{"formula": "Pb₄SbSe₂Br", "sg": "I4/mmm", "xc": "PBEsol", "shear modulus (Hill average) [GPa]": 20.07, "Young's modulus (Hill average) [GPa]": 52.43, "elastic constant C11 [GPa]": 109.5, "elastic constant C12 [GPa]": 17.30, "elastic constant C13 [GPa]": 9.91, "elastic constant C33 [GPa]": 112.4}
{"formula": "BaSrCuGa", "sg": "R3m", "xc": "PET-MAD-S 1.6 (machine-learned potential)", "shear modulus (Hill average) [GPa]": 7.54, "Young's modulus (Hill average) [GPa]": 19.74, "elastic constant C11 [GPa]": 41.02, "elastic constant C12 [GPa]": 11.78, "elastic constant C13 [GPa]": 6.73, "elastic constant C33 [GPa]": 26.59}
{"formula": "Ta₂NbCN₂", "sg": "Cm", "xc": "SevenNet-l3i5 (machine-learned potential)", "shear modulus (Hill average) [GPa]": 182.1, "Young's modulus (Hill average) [GPa]": 463.7, "highest zone-centre vibration of the computed cell [cm⁻¹]": 635.8, "energy of mixing from Ta2NbN3 and Ta2NbC3 in the Amm2 structure [meV/atom]": 4.888, "Poisson's ratio (Hill average)": 0.273, "longitudinal speed of sound in a polycrystal [km/s]": 6.925}
{"formula": "Ra₂AsI", "sg": "R-3m", "xc": "rev-vdW-DF2", "shear modulus (Hill average) [GPa]": 13.05, "Young's modulus (Hill average) [GPa]": 33.25, "elastic constant C11 [GPa]": 44.15, "elastic constant C12 [GPa]": 13.90, "elastic constant C13 [GPa]": 17.80}
{"formula": "TiAg₂", "sg": "P4/nmm", "xc": "EAM (force field)", "shear modulus (Hill average) [GPa]": 29.40, "Young's modulus (Hill average) [GPa]": 80.15, "elastic constant C11 [GPa]": 149.2, "elastic constant C12 [GPa]": 53.97, "elastic constant C13 [GPa]": 88.31, "elastic constant C33 [GPa]": 118.6}
{"formula": "ScTi₂B₆", "sg": "P6/mmm", "xc": "PET-OMat-S (machine-learned potential)", "shear modulus (Hill average) [GPa]": 231.8, "Young's modulus (Hill average) [GPa]": 513.9, "elastic constant C11 [GPa]": 581.0, "elastic constant C12 [GPa]": 46.87, "elastic constant C13 [GPa]": 88.26, "elastic constant C33 [GPa]": 382.9}
{"formula": "Rb₂BaThSe₄", "sg": "P2/m", "xc": "PET-OMat-S (machine-learned potential)", "shear modulus (Hill average) [GPa]": 15.72, "Young's modulus (Hill average) [GPa]": 39.58, "Poisson's ratio (Hill average)": 0.259, "longitudinal speed of sound in a polycrystal [km/s]": 3.152, "transverse speed of sound in a polycrystal [km/s]": 1.798, "elastic Debye temperature [K]": 179.3}
{"formula": "Sr₂K₃TlO₄", "sg": "Cm", "xc": "MACE-MPA-0+D3(BJ) (machine-learned potential)", "shear modulus (Hill average) [GPa]": 16.55, "Young's modulus (Hill average) [GPa]": 41.93, "highest zone-centre vibration of the computed cell [cm⁻¹]": 400.2, "energy of mixing from SrTl2O2 and SrK2O2 in the R-3m structure [meV/atom]": -94.38, "Poisson's ratio (Hill average)": 0.267, "longitudinal speed of sound in a polycrystal [km/s]": 3.432}